DFT results

1. Al4 Co2 Fe1 (No. 107): MACE-MPA-0 (machine-learned potential) lowest zone-center optical phonon frequency (negative if imaginary) 91.63 cm⁻¹
2. Co8 Ni1 Pd1 (No. 156): PET-OMat-S (machine-learned potential) lowest zone-center optical phonon frequency (negative if imaginary) 45.11 cm⁻¹
3. Cu1 La2 Zn2 (No. 12): PET-MAD-S 1.6 (machine-learned potential) (remark: doubtful: it relaxed to a cell whose proportions differ from the given one's by over 8%) lowest zone-center optical phonon frequency (negative if imaginary) 40.06 cm⁻¹
4. Ca2 O5 Ti2 (No. 123): PBEsol lowest zone-center optical phonon frequency (negative if imaginary) -121.4 cm⁻¹
5. NaUF6 (R-3): SevenNet-0 (machine-learned potential) lowest zone-center optical phonon frequency (negative if imaginary) -75.15 cm⁻¹
6. Br1 Cl1 Cu1 O2 Sr2 (No. 107): MACE-MPA-0 (machine-learned potential) lowest zone-center optical phonon frequency (negative if imaginary) 68.67 cm⁻¹
7. C6H2F4 (No. 14): PET-OMat-S+D3(BJ) (machine-learned potential) (remark: doubtful: it relaxed to a cell whose proportions differ from the given one's by over 8%) lowest zone-center optical phonon frequency (negative if imaginary) 51.11 cm⁻¹
8. Nb4Mo2Co7 (R3m): MACE-MPA-0 (machine-learned potential) lowest zone-center optical phonon frequency (negative if imaginary) 75.91 cm⁻¹
9. Fe4 Ni1 Pd4 (No. 139): MACE-MPA-0 (machine-learned potential) lowest zone-center optical phonon frequency (negative if imaginary) 98.03 cm⁻¹
10. ordered Mg0.75Zn0.25S0.25Te0.75 (No. 160): PBEsol lowest zone-center optical phonon frequency (negative if imaginary) 54.19 cm⁻¹
11. RuNiAl (P3m1): r2SCAN (remark: doubtful) lowest zone-center optical phonon frequency (negative if imaginary) 73.70 cm⁻¹
12. Be1 Ge1 N2 (No. 122): MACE-MPA-0 (machine-learned potential) lowest zone-center optical phonon frequency (negative if imaginary) 255.6 cm⁻¹
13. Li6 O6 U1 (No. 148): r2SCAN lowest zone-center optical phonon frequency (negative if imaginary) 45.15 cm⁻¹, one-third of the trace of the high-frequency dielectric tensor 3.038, orientationally averaged refractive index in the long-wavelength limit 1.743, Δn (n_e − n_o) -0.065
14. Al1 Mg2 Pd1 (No. 123): r2SCAN lowest zone-center optical phonon frequency (negative if imaginary) 107.5 cm⁻¹
15. Al6 Ir2 Nb1 (No. 69): MACE-MPA-0 (machine-learned potential) lowest zone-center optical phonon frequency (negative if imaginary) 49.26 cm⁻¹
16. In1 K1 Po1 (No. 11): PBEsol lowest zone-center optical phonon frequency (negative if imaginary) 27.22 cm⁻¹
17. Al2 Fe1 In1 Rh4 (No. 123): PBEsol (remark: not the ground state) lowest zone-center optical phonon frequency (negative if imaginary) 113.4 cm⁻¹
18. La2 Li1 Mg4 Pt1 (No. 38): PET-OMAD-S (machine-learned potential) lowest zone-center optical phonon frequency (negative if imaginary) 67.92 cm⁻¹
19. TiNbGa2As2 (P4mm): PET-OMAD-S (machine-learned potential) lowest zone-center optical phonon frequency (negative if imaginary) 83.65 cm⁻¹
20. Ga1 Mo1 Rh6 (No. 123): PBEsol lowest zone-center optical phonon frequency (negative if imaginary) 114.3 cm⁻¹
21. Be2 Hg1 Te5 Zn2 (No. 119): PBEsol lowest zone-center optical phonon frequency (negative if imaginary) 21.63 cm⁻¹
22. Ni3Sn2Sb (P4/mmm): PET-OMat-S (machine-learned potential) lowest zone-center optical phonon frequency (negative if imaginary) -48.17 cm⁻¹
23. Al5 Cu2 Ir2 Ni1 (No. 8): MACE-MPA-0 (machine-learned potential) lowest zone-center optical phonon frequency (negative if imaginary) 84.42 cm⁻¹
24. Gd2 O7 Si2 (No. 12): SevenNet-l3i5+D3(BJ) (machine-learned potential) lowest zone-center optical phonon frequency (negative if imaginary) 73.29 cm⁻¹